1. LiHg3 in P63/mmc, Cd substituting for Li, under +1.2% of biaxial strain in the (0001) plane, 1 in 6: PET-MAD-S 1.6 (machine-learned potential) substitutional energy 0.99 eV